First-principles data

crystal	symmetry	system	functional	remark	result
orthorhombic CsUCuSe3	Cmcm	neutral Cu-on-U antisite defect, 36-atom cell, μi = μi(pure element)	GGA-PBEsol	-	ΔEf 2.74 eV
LaPt	Fm-3m	(110) surface, 8.4 Å film	GGA-PBEsol	-	work function φ 3.39 eV
MoAs	P-6m2	(11-20) surface, 10.0 Å film	rMS-RPBEl	-	electronic DOS in a window of about ±0.2 eV centered on the Fermi energy 0.847 states/eV per atom
Sb2SeTe2	C2/m	sheet, 2 layers	LDA	doubtful: the gap is so narrow that the bands may be inverted	orientationally averaged effective hole mass (harmonic average) 0.214 mₑ
LiRuO3	Pnma	(001) surface, 7.5 Å film	HISS	doubtful: it includes the strain energy of another functional's geometry	surface energy γ 0.27 J m⁻²
monoclinic WTi2SnS8	C2/m	neutral Sn-on-Ti antisite defect, 36-atom cell, μi = μi(pure element)	HSE	doubtful: it includes the strain energy of another functional's geometry	ΔEf 3.19 eV
BaPdP	P213	neutral C interstitial, 24-atom cell	r²SCAN-L	-	electronic DOS in a window of about ±0.4 eV centered on the Fermi energy 0.446 states/eV per atom
ZrAu4	I4/mmm	-	r²SCAN+D3(BJ)-ATM	doubtful: a reported test of magnetic order or of stability may not show what is said of it	atomic volume 18.3 Å3/atom
tetragonal La4Fe3CoSn4N4	I-42m	-	MACE-MPA-0 (machine-learned potential)	-	atomic volume 18.0 Å3/atom
orthorhombic Ga5As3Se3	Pmm2	Te on the As site (site 1 of 2), site fraction 1/12	r²SCAN+D3(BJ)-ATM	doubtful	energy of substitution 1.49 eV
Y2ScCu3	P4/mmm	-	SevenNet-l3i5 (machine-learned potential)	-	atomic volume 19.7 Å3/atom
monoclinic Nb2O5	C2/m	Co on the Nb site, with 12.5% cobalt	r²SCAN	-	net μ_spin per cell 4 μ_B; largest on-site spin moment 2.373 μ_B